Formula & Space group & Method & DOS within ~0.4 eV of E$_F$ [states/eV per atom] \\
\hline
Ru$_3$PtPd$_2$Si$_3$ & No. 6 & rev-vdW-DF2 & 0.703 \\
ordered PtSSe$_{0.5}$Te$_{0.5}$ & No. 10 & r²SCAN-L & 0.205 \\